LDA (VWN) predicts that Au4Hf (I4/m) (+1% uniaxial strain along [001], other dimensions held) has a theoretical E_gap of 0.00 eV.